First-principles data

At the LAK on r²SCAN geometries level, an O atom (bonded to 2 Ga and 2 Zn; 2.86 Å from the defect) at an O vacancy holding one H (charge -1; as H on metal; the missing O was bonded to 2 Ga and 1 Zn; nearest metals Ga at 1.6 Å, Zn at 2.0 Å, Ga at 2.9 Å, Zn at 3.0 Å and Zn at 3.3 Å) in a-GaZnO (Ga:Zn = 1:5) (remark: such values missed their lab check; a learned potential made the glass; metals trap two of the electrons, and in HSE06 such forms are almost never as stable as charge +1) shows an electric quadrupole coupling constant C_Q of the O-17 nucleus of 3.94 MHz.